Simulation summary

With r2SCAN+rVV10, we obtain for the reaction Si-N + H2S → Si-SH + H-N of one molecule with one Si-N bond in hydrogenated amorphous SiCN with 39 atomic percent hydrogen (simulated as Si₃₆N₂₂C₂₈H₅₄) (at one 1.81 Å bond picked as typical, with the attacked Si bonded to 1 H, 1 N and 2 C, and the leaving N to 3 Si at angles of 109° and 123° to the bond, in the product) (remark: the glass is a bond-switching model) a Bader atomic charge Q of the attacked silicon centre of 2.66 e, a Bader charge q(N) of the leaving atom of -1.92 e, a Bader charge on the S atom of the molecule of -0.64 e and a transferred-H Bader charge of 0.40 e.
With r2SCAN+rVV10, we obtain for the reaction Si-O + NH3 → Si-NH2 + H-O of one molecule with one Si-O bond in organosilicate glass (SiCOH) with two methyl groups to three Si (modelled as Si27C18O45H54) (at one 1.61 Å bond picked as typical, with the attacked Si bonded to 4 O, and the leaving O to 2 Si at an angle of 145° to the bond, before the molecule comes) (remark: the glass is a bond-switching model) a Bader atomic charge Q of the attacked silicon centre of 3.27 e and a Bader charge q(O) of the leaving atom of -1.64 e.